intermetallic FePt2Ag [P4/mmm], with the lattice vectors of FePt2Zn / DFT (LDA) / DOS within ~0.2 eV of E_F: 0.719 states/eV per atom / ⟨v_F⟩: 4.607 10⁵ m/s / spin polarization around the Fermi energy: -16.44 % / maximum local spin moment: 2.722 μ_B / E_MCA (positive: easy axis, negative: easy plane): 1.045 meV/atom / magnetocrystalline anisotropy energy density (positive for an easy axis): 12.21 MJ/m³
Ni5Si (nickel silicide) [C2/m], with the lattice vectors of Cu5Si / WC / DOS within ~0.2 eV of E_F: 1.305 states/eV per atom / spin polarization around the Fermi energy: -38.43 % / maximum local spin moment: 0.276 μ_B
intermetallic Fe7Ni [Pmmm] / DFT (LDA) / DOS within ~0.2 eV of E_F: 1.262 states/eV per atom / spin polarization around the Fermi energy: -13.84 % / maximum local spin moment: 2.526 μ_B
Li4CuBr5 (lithium copper bromide) [R3m], +1% [11-20] uniaxial strain / AM05 / hole effective mass m_h* harmonically averaged over directions: 1.288 m_e